polar orthorhombic (Pca21) Hf0.5Zr0.5O2 with Sr on 3.12% of the cation sites and Ta on 6.25% of the cation sites, stress-free, one quasi-random Zr15Hf14Ta2SrO64 cell, single domain, axis 1 the long one and 3 along the polarization as counted from fluorite / r2SCAN+rVV10 (remark: not checked against measurements) / elastic constant C11: 375 GPa / elastic constant C22: 389 GPa / elastic constant C33: 373 GPa / elastic constant C23: 128 GPa / elastic constant C13: 112 GPa / elastic constant C12: 148 GPa
wurtzite GaN with 25% Be and 25% Ge on the cation sublattice, cell and ions relaxed to zero stress, one Ga24Be12Ge12N48 SQS cell, single ferroelectric domain / GGA-PBEsol (remark: not checked against measurements) / elastic constant C11: 353 GPa / elastic constant C12: 116 GPa / elastic constant C13: 86 GPa / elastic constant C33: 391 GPa / elastic constant C44: 100 GPa